With r2SCAN+rVV10, we obtain for GeSb in C2/m a 1D u_rms(Ge) at 0 K of 0.044 Å and a 1D u_rms(Sb) at 0 K of 0.041 Å.
With r²SCAN, we obtain for Rb5SiO5H in C2/m a 1D u_rms(Rb) at 0 K of 0.051 Å, a 1D u_rms(H) at 0 K of 0.169 Å, a 1D u_rms(Si) at 0 K of 0.046 Å and a 1D u_rms(O) at 0 K of 0.070 Å.
Calculations on Co2P2O7 in P21/c with r2SCAN+U yield a 1D u_rms(Co) at 0 K of 0.044 Å, a 1D u_rms(P) at 0 K of 0.039 Å and a 1D u_rms(O) at 0 K of 0.059 Å.
Calculations on FeBiSbO6 in P312 with r2SCAN+U yield a 1D u_rms(Bi) at 0 K of 0.030 Å, a 1D u_rms(Fe) at 0 K of 0.039 Å, a 1D u_rms(Sb) at 0 K of 0.030 Å and a 1D u_rms(O) at 0 K of 0.057 Å.
Calculations on Fe2Ca11N10 in Cm with r²SCAN yield a 1D u_rms(Ca) at 0 K of 0.050 Å, a 1D u_rms(Fe) at 0 K of 0.040 Å and a 1D u_rms(N) at 0 K of 0.062 Å.
Calculations on AlHf2N MAX phase with r²SCAN yield a 1D u_rms(Hf) at 0 K of 0.027 Å, a 1D u_rms(Al) at 0 K of 0.055 Å and a 1D u_rms(N) at 0 K of 0.050 Å.
Calculations on Sr4Al6O12Te in I-43m with r²SCAN yield a 1D u_rms(Sr) at 0 K of 0.045 Å, a 1D u_rms(Al) at 0 K of 0.043 Å, a 1D u_rms(O) at 0 K of 0.061 Å and a 1D u_rms(Te) at 0 K of 0.049 Å.
With r²SCAN, we obtain for thiospinel CuTi2S4 in Fd-3m a 1D u_rms(Cu) at 0 K of 0.046 Å, a 1D u_rms(Ti) at 0 K of 0.050 Å and a 1D u_rms(S) at 0 K of 0.049 Å.
With r²SCAN, we obtain for Hf2CP in P63/mmc a 1D u_rms(Hf) at 0 K of 0.027 Å, a 1D u_rms(C) at 0 K of 0.053 Å and a 1D u_rms(P) at 0 K of 0.042 Å.
With r2SCAN+U, we obtain for FeSrNaF6 in P212121 a 1D u_rms(Na) at 0 K of 0.065 Å, a 1D u_rms(Sr) at 0 K of 0.044 Å, a 1D u_rms(Fe) at 0 K of 0.044 Å and a 1D u_rms(F) at 0 K of 0.070 Å.
With r2SCAN+rVV10, we obtain for PtSe2O5 in C2/c a 1D u_rms(Pt) at 0 K of 0.033 Å, a 1D u_rms(Se) at 0 K of 0.039 Å and a 1D u_rms(O) at 0 K of 0.060 Å.
With r2SCAN+rVV10, we obtain for Ba3LaBiS6 in R-3c a 1D u_rms(Ba) at 0 K of 0.041 Å, a 1D u_rms(La) at 0 K of 0.037 Å, a 1D u_rms(Bi) at 0 K of 0.033 Å and a 1D u_rms(S) at 0 K of 0.057 Å.
Calculations on CuMnCrS4 in Imma with r²SCAN yield a 1D u_rms(Cu) at 0 K of 0.046 Å, a 1D u_rms(Mn) at 0 K of 0.041 Å, a 1D u_rms(Cr) at 0 K of 0.041 Å and a 1D u_rms(S) at 0 K of 0.048 Å.
With r2SCAN+rVV10, we obtain for Ba2MnTe3 in Pnma a 1D u_rms(Ba) at 0 K of 0.042 Å, a 1D u_rms(Mn) at 0 K of 0.050 Å and a 1D u_rms(Te) at 0 K of 0.042 Å.
Calculations on MgCrO4 in Cmcm with r²SCAN yield a 1D u_rms(Mg) at 0 K of 0.053 Å, a 1D u_rms(Cr) at 0 K of 0.038 Å and a 1D u_rms(O) at 0 K of 0.059 Å.
Calculations on InScS3 in Cmc21 with r2SCAN+rVV10 yield a 1D u_rms(Sc) at 0 K of 0.049 Å, a 1D u_rms(In) at 0 K of 0.043 Å and a 1D u_rms(S) at 0 K of 0.053 Å.
Calculations on CoBaP2O7 in P-1 with r2SCAN+U yield a 1D u_rms(Ba) at 0 K of 0.038 Å, a 1D u_rms(Co) at 0 K of 0.044 Å, a 1D u_rms(P) at 0 K of 0.042 Å and a 1D u_rms(O) at 0 K of 0.060 Å.
Calculations on Ba4OF6 in P63mc with r²SCAN yield a 1D u_rms(Ba) at 0 K of 0.042 Å, a 1D u_rms(O) at 0 K of 0.061 Å and a 1D u_rms(F) at 0 K of 0.077 Å.
Calculations on Al2CaBa2As4 in C2/m with r2SCAN+rVV10 yield a 1D u_rms(Ba) at 0 K of 0.041 Å, a 1D u_rms(Ca) at 0 K of 0.052 Å, a 1D u_rms(Al) at 0 K of 0.053 Å and a 1D u_rms(As) at 0 K of 0.043 Å.
Calculations on triclinic NbRbO3 with r²SCAN yield a 1D u_rms(Rb) at 0 K of 0.059 Å, a 1D u_rms(Nb) at 0 K of 0.036 Å and a 1D u_rms(O) at 0 K of 0.062 Å.
With r²SCAN, we obtain for anti-bixbyite Mg3As2 a 1D u_rms(Mg) at 0 K of 0.060 Å and a 1D u_rms(As) at 0 K of 0.043 Å.
Calculations on brownmillerite-type Co2La2O5 with r2SCAN+U yield a 1D u_rms(La) at 0 K of 0.037 Å, a 1D u_rms(Co) at 0 K of 0.042 Å and a 1D u_rms(O) at 0 K of 0.062 Å.
Calculations on ZnAgAsO4 in I-4 with r²SCAN yield a 1D u_rms(Ag) at 0 K of 0.056 Å, a 1D u_rms(Zn) at 0 K of 0.050 Å, a 1D u_rms(As) at 0 K of 0.040 Å and a 1D u_rms(O) at 0 K of 0.065 Å.
With r²SCAN, we obtain for zincblende GeSi in F-43m a 1D u_rms(Ge) at 0 K of 0.040 Å and a 1D u_rms(Si) at 0 K of 0.048 Å.
With r²SCAN, we obtain for Nb3TaLi4O12 in R3 a 1D u_rms(Li) at 0 K of 0.089 Å, a 1D u_rms(Ta) at 0 K of 0.027 Å, a 1D u_rms(Nb) at 0 K of 0.032 Å and a 1D u_rms(O) at 0 K of 0.056 Å.
With r²SCAN, we obtain for Co7W in P-6m2 a 1D u_rms(W) at 0 K of 0.028 Å and a 1D u_rms(Co) at 0 K of 0.039 Å.
Calculations on AlAu2 in Pnma with r²SCAN yield a 1D u_rms(Au) at 0 K of 0.036 Å and a 1D u_rms(Al) at 0 K of 0.058 Å.
With r²SCAN, we obtain for B-type AlP3O9 in P21/c a 1D u_rms(Al) at 0 K of 0.044 Å, a 1D u_rms(P) at 0 K of 0.040 Å and a 1D u_rms(O) at 0 K of 0.058 Å.
Calculations on MnSrBaSe3 in Pnma with r2SCAN+rVV10 yield a 1D u_rms(Ba) at 0 K of 0.039 Å, a 1D u_rms(Sr) at 0 K of 0.047 Å, a 1D u_rms(Mn) at 0 K of 0.048 Å and a 1D u_rms(Se) at 0 K of 0.045 Å.
With r2SCAN+U, we obtain for CrCaSrF7 in Pnma a 1D u_rms(Sr) at 0 K of 0.042 Å, a 1D u_rms(Ca) at 0 K of 0.048 Å, a 1D u_rms(Cr) at 0 K of 0.039 Å and a 1D u_rms(F) at 0 K of 0.067 Å.
With r²SCAN, we obtain for Pd3NiSi4 in P21/m a 1D u_rms(Ni) at 0 K of 0.042 Å, a 1D u_rms(Pd) at 0 K of 0.036 Å and a 1D u_rms(Si) at 0 K of 0.049 Å.
With r2SCAN+U, we obtain for epsilon-Fe2O3 a 1D u_rms(Fe) at 0 K of 0.039 Å and a 1D u_rms(O) at 0 K of 0.055 Å.